Calculated properties

Ba2Ga2Sn3 in C2/m by r²SCAN → reflectivity at 450 nm 54 %, reflectivity at 550 nm 57 %, reflectivity at 633 nm 53 %, reflectivity at 650 nm 52 %
La2Os2Cl in P63/mmc by r2SCAN+rVV10 → reflectivity at 450 nm 36 %, reflectivity at 550 nm 38 %, reflectivity at 633 nm 39 %, reflectivity at 650 nm 39 %
AlGaCuTa in Pmmm by r²SCAN → reflectivity at 450 nm 47 %, reflectivity at 550 nm 47 %, reflectivity at 633 nm 46 %, reflectivity at 650 nm 47 %
Ga₂In₂Ba₃ in C2/m by r²SCAN → reflectivity at 450 nm 47 %, reflectivity at 550 nm 44 %, reflectivity at 633 nm 48 %, reflectivity at 650 nm 49 %
Zn₂CuNi₉ in P4/mmm by r²SCAN → reflectivity at 450 nm 59 %, reflectivity at 550 nm 65 %, reflectivity at 633 nm 66 %, reflectivity at 650 nm 67 %
Al₇PdSr₂ in P4̄m2 by r²SCAN → reflectivity at 450 nm 59 %, reflectivity at 550 nm 59 %, reflectivity at 633 nm 59 %, reflectivity at 650 nm 59 %
Ga₄CuBa₃ in Pmmn by r²SCAN → reflectivity at 450 nm 48 %, reflectivity at 550 nm 50 %, reflectivity at 633 nm 51 %, reflectivity at 650 nm 51 %
Al₅Ti₃ in Cmmm by r²SCAN → reflectivity at 450 nm 51 %, reflectivity at 550 nm 52 %, reflectivity at 633 nm 55 %, reflectivity at 650 nm 55 %
CuRh₂Sr₃ in R3̄c by r²SCAN → reflectivity at 450 nm 42 %, reflectivity at 550 nm 46 %, reflectivity at 633 nm 48 %, reflectivity at 650 nm 48 %
Al₅CuRhLa in Imm2 by r²SCAN → reflectivity at 450 nm 56 %, reflectivity at 550 nm 59 %, reflectivity at 633 nm 57 %, reflectivity at 650 nm 57 %
La₄As₃Se in I4/mmm by r2SCAN+rVV10 → reflectivity at 450 nm 30 %, reflectivity at 550 nm 31 %, reflectivity at 633 nm 31 %, reflectivity at 650 nm 31 %
Au₃Pt₂Pd₂ in C2/m by r²SCAN → reflectivity at 450 nm 60 %, reflectivity at 550 nm 65 %, reflectivity at 633 nm 69 %, reflectivity at 650 nm 70 %
Pd₂LaSr₂ in P4/mbm by r²SCAN → reflectivity at 450 nm 43 %, reflectivity at 550 nm 48 %, reflectivity at 633 nm 54 %, reflectivity at 650 nm 55 %
HfCuGe in I4/mmm by r²SCAN → reflectivity at 450 nm 47 %, reflectivity at 550 nm 48 %, reflectivity at 633 nm 49 %, reflectivity at 650 nm 49 %
RhFe₄W in F4̄3m by r²SCAN → reflectivity at 450 nm 57 %, reflectivity at 550 nm 64 %, reflectivity at 633 nm 64 %, reflectivity at 650 nm 63 %
Cu₂Mg Laves phase by r²SCAN → reflectivity at 450 nm 64 %, reflectivity at 550 nm 78 %, reflectivity at 633 nm 77 %, reflectivity at 650 nm 76 %
Ta2VRh in Ama2 by r²SCAN → reflectivity at 450 nm 64 %, reflectivity at 550 nm 69 %, reflectivity at 633 nm 67 %, reflectivity at 650 nm 66 %
Zn₂NiV in P4/mmm by r²SCAN → reflectivity at 450 nm 57 %, reflectivity at 550 nm 55 %, reflectivity at 633 nm 55 %, reflectivity at 650 nm 55 %
Mo₃TiAs₄ in Pm by r²SCAN → reflectivity at 450 nm 47 %, reflectivity at 550 nm 46 %, reflectivity at 633 nm 50 %, reflectivity at 650 nm 50 %
IrCa₄ in I4₁/amd by r²SCAN → reflectivity at 450 nm 45 %, reflectivity at 550 nm 46 %, reflectivity at 633 nm 59 %, reflectivity at 650 nm 60 %
Zn₄ScSr in P6/mmm by r²SCAN → reflectivity at 450 nm 46 %, reflectivity at 550 nm 46 %, reflectivity at 633 nm 58 %, reflectivity at 650 nm 60 %
GaTi₂Zr in P4/mmm by r²SCAN → reflectivity at 450 nm 56 %, reflectivity at 550 nm 55 %, reflectivity at 633 nm 56 %, reflectivity at 650 nm 55 %
Al₃Hf₂Ge₂ in C2/m by r²SCAN → reflectivity at 450 nm 55 %, reflectivity at 550 nm 55 %, reflectivity at 633 nm 56 %, reflectivity at 650 nm 56 %
IrZr₂Ge₂ in P4/mbm by r²SCAN → reflectivity at 450 nm 46 %, reflectivity at 550 nm 48 %, reflectivity at 633 nm 48 %, reflectivity at 650 nm 50 %
SnCrRu₂ in Fm3̄m by r²SCAN → reflectivity at 450 nm 58 %, reflectivity at 550 nm 59 %, reflectivity at 633 nm 59 %, reflectivity at 650 nm 58 %
Ga₃Au₂La in C2/m by r²SCAN → reflectivity at 450 nm 54 %, reflectivity at 550 nm 56 %, reflectivity at 633 nm 59 %, reflectivity at 650 nm 59 %
Hf₅InS₈ in C2/m by r²SCAN → reflectivity at 450 nm 24 %, reflectivity at 550 nm 21 %, reflectivity at 633 nm 27 %, reflectivity at 650 nm 30 %
Al₅PdRhSr in Imm2 by r²SCAN → reflectivity at 450 nm 50 %, reflectivity at 550 nm 54 %, reflectivity at 633 nm 61 %, reflectivity at 650 nm 63 %
GaZn₂La₄ in R3̄m by r²SCAN → reflectivity at 450 nm 63 %, reflectivity at 550 nm 57 %, reflectivity at 633 nm 60 %, reflectivity at 650 nm 61 %
Mn₂PuGdAs₂O₂ in P4mm by r²SCAN → reflectivity at 450 nm 33 %, reflectivity at 550 nm 36 %, reflectivity at 633 nm 35 %, reflectivity at 650 nm 34 %
Ga₂ZnIrBa in P4/mmm by r²SCAN → reflectivity at 450 nm 45 %, reflectivity at 550 nm 43 %, reflectivity at 633 nm 41 %, reflectivity at 650 nm 42 %
Zr2ZnGa3 in Fmmm by r²SCAN → reflectivity at 450 nm 46 %, reflectivity at 550 nm 48 %, reflectivity at 633 nm 49 %, reflectivity at 650 nm 49 %